DFT results

aqueous [WOF3(OH)(H2O)] complex, octahedral, spin multiplicity 1 by B3LYP-D4/C-PCM with 12 explicit outer waters -> av. W–F bond distance 1.919 angstrom, mean W=O distance 1.713 angstrom, mean W–O(hydroxo) distance 1.838 angstrom, average W–OH₂ bond length 2.268 angstrom, no. of H-bonds donated to outer H₂O 3, no. of H-bonds accepted from outer H₂O 2
[WO3F(OH)]²⁻ dissolved in water, trig. bipyramidal, 2S + 1 = 1 by B3LYP-D4/C-PCM with 12 explicit outer waters -> av. W–F bond distance 2.200 angstrom, mean W=O distance 1.774 angstrom, mean W–O(hydroxo) distance 1.983 angstrom, no. of H-bonds donated to outer H₂O 1, no. of H-bonds accepted from outer H₂O 9